1. oxygen vacancy (V_O) close to the interface between amorphous HfO2 and amorphous In3GaZn2O8, 0.5 Å into the amorphous In3GaZn2O8 from interface 2, total charge +2, reaction: H in the O vacancy + H on a nearby anion → the vacancy + H2: HISS (remark: one path at one site in one model; not checked against measurements) forward barrier 1.30 eV, reverse barrier 0.06 eV, reaction energy (final less initial state) 1.24 eV
2. amorphous oxide with a metal composition of In:Ga:Zn = 5:1:3, In atom (bonded to 6 O; 2.96 Å from the defect) at interstitial H (charge -1; as a hydroxyl; nearest metals Zn at 2.6 Å, In at 2.6 Å, Zn at 3.0 Å, In at 3.0 Å and In at 3.2 Å): r²SCAN (remark: not checked against measurements; a learned potential made the glass; it may ionize in a larger cell; metals trap two of the electrons, and in HSE06 such forms are almost never as stable as charge +1; includes a lasting rearrangement of the glass; without the cell's charged background, about 0.2 eV higher per unit of positive charge; with the core hole its sign may differ) initial-state In 1s binding-energy shift (relative to its element's mean in the defect-free film) -0.16 eV, initial-state In 1s binding-energy shift (relative to the same atom without the defect) 0.20 eV
3. the reaction C6H6* → cyclo[CCHCHCHCHCH]* + H* on Mo/N-terminated β-Mo2N(001): RPBE//rev-vdW-DF2 (remark: not checked against measurements) reaction energy (each species adsorbed separately) 0.52 eV
4. AlH(CH3)2(ads) → AlH(CH3)(ads) + CH3(ads) on Al3Sc(111) (Al/Sc termination, Al precoverage 16.4 nm⁻²), 1.16 nm² of surface per periodic cell: harmonic transition-state theory on r²SCAN+rVV10//rev-vdW-DF2 (remark: the same calculation in rev-vdW-DF2 missed its lab check on clean surfaces' barriers; the surface itself rearranges; an adsorbed state may be short-lived; counts from the reactant's rearranged layer) log10 of the backward rate constant in s⁻¹ (300 °C, per site at unit coverages) 10.5
5. O vacancy in a-InGaZnO4 (quench rate 270 K/ps), averaged over sites, EF = CBM, ½O2 reference: HSE (remark: a learned potential made the glass; not checked against measurements; some of its traps are shallow in r2SCAN, and may ionise in a larger cell) formation energy (charge 0) 3.47 eV
6. molecular O2 interstitial defect in amorphous InZnO (In/Zn = 1/1), EF at the conduction band minimum, O2 gas reservoir, average for sites adjoining voids: HSE (remark: a learned potential made the glass; not checked against measurements, and a related check on crystals missed; without dispersion) formation energy (charge 0) 1.62 eV, formation energy (charge -1) 0.98 eV, formation energy (charge -2) 0.69 eV
7. clean Si(001)-(2×1) with a top layer of Ge, reaction PH3(g) → PH2* + H* (dissociative adsorption) at the two atoms of one dimer (bare Ge and bare Ge), cell cross-section 2.36 nm² parallel to the surface: HSE06-D3(BJ)//r²SCAN+rVV10 (remark: not checked against measurements) adsorption energy before reaction (negative if bound) -1.19 eV, reaction energy (from the separated reactants to the product) -1.67 eV
8. otherwise H-covered Si(001)-2×1, reaction B2H6(g) → BH3* + BH3(g) (dissociative adsorption; one BH3 stays on the C atom) at the two atoms of one dimer (bare Si and bare C), 2.36 nm² cell: ωB97M-V//r²SCAN+rVV10 (remark: not checked against measurements) adsorption energy before reaction (negative if bound) -0.29 eV
9. F-terminated β-Ga2O3(010) (11.6 F/nm²), top Ga atom (originally bonded to 3 F and 2 O) carrying 2 acac (the surface has 2 F fewer), simulation cell with a 1.37 nm² cross-section parallel to the surface: r²SCAN+rVV10 (remark: a state may be metastable; the surface is metastable, as it has a lower form) Bader charge of the Ga atom 2.10 e, total Bader charge of the ligands -1.17 e, outward displacement of the Ga atom 0.13 Å, length of the Ga atom's shortest bond to the surface 1.90 Å, number of the Ga atom's remaining bonds to the surface 4
10. adlayer of MoCp on Mo/Si-terminated tetragonal MoSi2(110), 1.61 nm² of surface per periodic cell: rev-vdW-DF2 work function (3.7 per nm²) 3.64 eV, mean Bader charge per adsorbate (3.7 per nm²) 0.05 e, work function (4.3 per nm²) 3.62 eV, mean Bader charge per adsorbate (4.3 per nm²) 0.05 e
11. Ne + Cr system (two neutral atoms in free space), lowest potential curve found, separated-atom asymptote set to zero: scalar-relativistic PBE0 (remark: not checked against measurements) interaction energy (1.5 Å apart) 5.252 eV, interaction energy (1.6 Å apart) 3.659 eV, interaction energy (1.8 Å apart) 1.716 eV, interaction energy (2 Å apart) 0.863 eV, interaction energy (2.2 Å apart) 0.469 eV, interaction energy (2.4 Å apart) 0.269 eV
12. hafnium(III) nitride (space group #225), Au diffusion by exchange with a vacancy, substitutional on the N site, paired with a N vacancy, chemical potentials limited by the elemental phases or spontaneous vacancy formation, competing compounds neglected: RPBE on r²SCAN geometries (remark: the same calculation in r2SCAN missed its lab check; diffusion in real samples may be far faster) activation energy of diffusion with equilibrium vacancies (Hf-rich) 3.09 eV, activation energy of diffusion with equilibrium vacancies (N-rich) 3.86 eV
13. a C dangling bond (backed by three Si) near the interface of SiO2 on the polar faces of 4H-SiC, 0.8 Å into the 4H-SiC from interface 2, the C face, (000-1), of 4H-SiC against SiO2, total charge 0, reaction: C-H → bare C + H on a nearby anion: RPBE (remark: one path at one site in one model; the same calculation in HSE06 missed its lab check) forward barrier 2.55 eV, reverse barrier 0.06 eV, reaction energy (final less initial state) 2.49 eV
14. rearranged form of bare β-Si3N4(0001), after replacing 2 N by 3 O at 4.0 places per nm², reaction 2 N(surface) + 3/2 O2(g) → 3 O(surface) + N2(g), simulation cell with a 1.50 nm² cross-section parallel to the surface: r²SCAN+rVV10 (remark: not checked against measurements; a rebuilt layer, which a real surface needn't reach; its edge-sharing tetrahedra may be unusually reactive) mean reaction energy (from zero up to this coverage) -11.10 eV
15. gaseous C2HF, name: fluoroacetylene: binary-encounter-Bethe (BEB) theory on Hartree-Fock orbitals with an ωB97M-V threshold (remark: not checked against measurements) total electron-impact ionization cross section at 100 eV 4.75 Å², total electron-impact ionization cross section at 200 eV 3.99 Å², total electron-impact ionization cross section at 500 eV 2.46 Å², total electron-impact ionization cross section at 1000 eV 1.52 Å²
16. first intermediate in the aqueous cleavage of the Si-N bond of SiH3-NHSiH3 (a cluster model of hydrogen-rich nitride or polysilazane) by water, 3 further explicit waters, in pure water, associative path; at this point: adduct: B3LYP-D4/C-PCM Si-N distance (bond to the leaving group) 2.496 Å, Si-O distance (new bond) 1.719 Å, angle between the new bond and the bond to the leaving group 175 degrees